First-principles data

Pb2Hf7O16 (space group R-3) | r2SCAN, of the electrons alone, at long wavelengths | birefringence: 0.037 | real part of the refractive index: 2.210
10H-silicon carbide (space group #156) | r2SCANh, of the electrons alone, at long wavelengths | birefringence: 0.048 | real part of the refractive index: 2.526; vs observed: SiC (moissanite, P63mc): refractive index = 2.69 (single crystal); SiC (phase not stated): size of the birefringence = 0.043 (visible)
tetragonal lanthanum oxybromide (space group #129) | r2SCAN, of the electrons alone, at long wavelengths | birefringence: 0.075 | real part of the refractive index: 2.073; vs observed: LaOBr (tetragonal, P4/nmm): refractive index = 2 (Tb- or Tm-doped phosphor)
trigonal La1 O6 Ta1 Ti1 (space group #149) | r2SCAN, of the electrons alone, at long wavelengths | birefringence: 0.209 | real part of the refractive index: 2.132
hexagonal B2 Cu2 K1 S6 Sc1 (space group #176) | HSE06, of the electrons alone, at long wavelengths | birefringence: 0.611 | real part of the refractive index: 2.141
orthorhombic Ag2 Hg1 O12 Th1 Ti4 (space group #71) | r2SCANh, of the electrons alone, at long wavelengths | birefringence: 0.140 | real part of the refractive index: 2.553
monoclinic Cu2 Mg1 O4 Ti1 (space group #12) | r2SCAN+U, of the electrons alone, at long wavelengths | birefringence: 0.178 | real part of the refractive index: 2.395
triclinic Ca1 Ge3 Se4 (space group #1) | B3LYP, of the electrons alone, at long wavelengths | birefringence: 0.391 | real part of the refractive index: 2.832
triclinic Au2 Br6 Lu1 Tl1 (space group #1) | HSEsol, of the electrons alone, at long wavelengths | birefringence: 0.165 | real part of the refractive index: 1.916
orthorhombic B2 Ba2 Cd1 O6 (space group #68) | r2SCAN0, of the electrons alone, at long wavelengths | birefringence: 0.102 | real part of the refractive index: 1.657
AlF3 (space group Fd-3m) | r2SCAN, of the electrons alone, at long wavelengths | birefringence: 0.000 | real part of the refractive index: 1.299; vs observed: AlF3 (R-3c): refractive index = 1.38 (at 589 nm)
orthorhombic Cd1 O5 Ti2 (space group #63) | r2SCAN, of the electrons alone, at long wavelengths | birefringence: 0.150 | real part of the refractive index: 2.364